First-principles data

r2SCAN+rVV10 gives Ag₈Se (I4/mmm) a formation energy from the elements of -0.01 eV atom⁻¹.

r²SCAN predicts that ZnGeAsP (Cc) has a formation energy from the elements of -0.26 eV atom⁻¹.

r²SCAN gives Y₃ScO₆ (R-3) a formation energy from the elements of -3.87 eV atom⁻¹.

r2SCAN+rVV10 predicts that PaSc (P4/mmm) has a formation energy from the elements of 0.17 eV atom⁻¹.

r2SCANh gives Lu₂W₃O₁₂ (Pbcn) a formation energy from the elements of -2.82 eV atom⁻¹.

r2SCANh gives CsTlO2 (P63/mmc) a formation energy from the elements of -1.02 eV atom⁻¹.

r²SCAN predicts that Zr₅AgPb₃ (P6₃/mcm) has a formation energy from the elements of -0.34 eV atom⁻¹.

r2SCAN+rVV10 predicts that Sr₂CuGeSi₂ (Fmmm) has a formation energy from the elements of -0.58 eV atom⁻¹.

r2SCAN+rVV10 predicts that BiSe₂ (C2/m) has a formation energy from the elements of -0.35 eV atom⁻¹.

In the lab, Sn (I4/mmm) shows a formation enthalpy of -0.5 kcal/mol (II). r2SCAN+rVV10 predicts that bct Sn (I4/mmm) has a formation energy from the elements of 0.18 eV atom⁻¹.

GGA-PBEsol predicts that SrAs₂O₆ (P-31m) has a formation energy from the elements of -1.87 eV atom⁻¹.

r²SCAN gives Zr₃MoN₆ (Cmc2₁) a formation energy from the elements of -1.38 eV atom⁻¹.

r2SCAN+rVV10 predicts that YCuTe₂ (P2/m) has a formation energy from the elements of -1.05 eV atom⁻¹.

r²SCAN predicts that C38-type MnAlGe has a formation energy from the elements of -0.20 eV atom⁻¹.

HSE gives LaAgZnAs₂ (P3m1) a formation energy from the elements of -0.83 eV atom⁻¹.

In experiments on Mg2TiO4 (Fd-3m), the formation enthalpy is -2164 kJ/mol (298 K). r²SCAN gives Mg2TiO4 (P4122) a formation energy from the elements of -3.18 eV atom⁻¹.

r2SCAN+U predicts that Ca₁₄CuCdO₁₆ (Pmmm) has a formation energy from the elements of -2.99 eV atom⁻¹.

r²SCAN gives B2 LiMg a formation energy from the elements of -0.05 eV atom⁻¹.

r²SCAN predicts that CaLaZn10 (Pmmm) has a formation energy from the elements of -0.31 eV atom⁻¹.

HSE predicts that RbCu₃Se₂ (C2/m) has a formation energy from the elements of -0.59 eV atom⁻¹.

r²SCAN gives Tm₃GaC (Pm-3m) a formation energy from the elements of -0.67 eV atom⁻¹.

r2SCAN+rVV10 predicts that HfZr2O (Pnna) has a formation energy from the elements of -1.52 eV atom⁻¹.

r²SCAN gives open-framework Si (Si24) a formation energy from the elements of 0.11 eV atom⁻¹.

r²SCAN gives K3Cd2SbO6 (C2/m) a formation energy from the elements of -1.62 eV atom⁻¹.